First-principles data

r²SCAN+rVV10 gives HfCl4 adsorbed on a full inhibitor layer of acetic acid (bound by AcOH → C2H3O2* + ½ H2; 7.6 per nm²) on bare ruthenium(0001) (1.57 nm² periodic slab model) a minimum interatomic distance between Hf of the adsorbed molecule and C of the inhibitor layer of 3.86 Å, a Hf height of the precursor above the pristine layer's top heavy atom of 3.8 Å and a Bader charge of the adsorbate of -0.02 e.